Calculated properties

| compound | symmetry | functional | calculated energy band gap [eV] |
|---|---|---|---|
| Ga$_{16}$Al$_{15}$Si$_2$As$_{31}$ | R3m | r²SCANh | 1.33 |
| ordered In$_{0.8}$Al$_{0.2}$As | I-4 | HSE06 | 0.83 |